First-principles data

r²SCAN run on Y2Ni4Ga3Ge (P-4m2) finished: calculated bandgap = 0.0 eV
HSE06 run on Ra2LuPuO6 (Fm-3m) finished: calculated bandgap = 3.0 eV
HSE06 run on AuP3 (Pmmn) finished: calculated bandgap = 0.0 eV
r2SCAN+rVV10 run on Rb2Np2SnSe6 (C2/m) finished: calculated bandgap = 0.6 eV
HSE06 run on LiRa4Sb3O12 (Im-3m) finished: calculated bandgap = 3.2 eV
r²SCAN run on Y3Mg3IrPt2 (P-62m) finished: calculated bandgap = 0.0 eV
r²SCAN run on CaInIrO6 (P-31c) finished: calculated bandgap = 0.0 eV
HSE06 run on rubidium fluorosulfite (P21/m) finished: calculated bandgap = 5.8 eV
HSE06 run on SbO2F (Pnna) finished: calculated bandgap = 3.5 eV
r²SCAN run on Ba3CuIn2 (C2/c) finished: calculated bandgap = 0.0 eV
HSE06 run on Fr5AgSb2 (R-3m) finished: calculated bandgap = 0.8 eV
HSE06 run on HgZnS2 (Pmc21) finished: calculated bandgap = 1.6 eV
r2SCAN+rVV10 run on Cs3La2ScSe6 (C2/m) finished: calculated bandgap = 2.2 eV
r²SCAN run on Ca2Ir4PtB4 (Fmmm) finished: calculated bandgap = 0.0 eV
r²SCAN run on YNi2Te3 (P21/m) finished: calculated bandgap = 0.0 eV
r²SCAN run on BaCaZn4 (Immm) finished: calculated bandgap = 0.0 eV
r2SCAN+rVV10 run on C16H4F10N4 (P-1) finished: calculated bandgap = 2.2 eV
r2SCAN+rVV10 run on RbTl2SnBr5 (Cmcm) finished: calculated bandgap = 2.3 eV
r2SCAN+rVV10 run on K3Pm2DySe6 (C2/m) (remark: 4f levels left out) finished: calculated bandgap = 2.2 eV
HSE06 run on Mg2Pt4Si3 (Cmce) finished: calculated bandgap = 0.0 eV
r²SCAN run on BaPt2GaSi (P4/nmm) finished: calculated bandgap = 0.0 eV
HSE06 run on C5H5BrCuIN2 (P21/c) finished: calculated bandgap = 2.9 eV
r²SCAN run on PbTa3(PO4)6 (R3) finished: calculated bandgap = 0.5 eV
HSE06 run on Mg3In2S6 (R3) finished: calculated bandgap = 2.7 eV
HSE06 run on YMg2SnN (P4/mmm) finished: calculated bandgap = 0.0 eV
HSE06 run on C20H28N2O10 (P-1) finished: calculated bandgap = 4.5 eV
r²SCAN run on LaAu5Ga2Sn (P4/mmm) finished: calculated bandgap = 0.0 eV
HSE06 run on AuRhS2 (P2/c) finished: calculated bandgap = 1.0 eV
HSE06 run on Ca3SeS2 (P-3m1) finished: calculated bandgap = 3.1 eV
r²SCAN run on FeRhPtGa (I-4m2) finished: calculated bandgap = 0.0 eV
HSE06 run on C13H14N2O2S (P21) finished: calculated bandgap = 4.2 eV
r²SCAN run on Y4Ni3In16 (P4/mmm) finished: calculated bandgap = 0.0 eV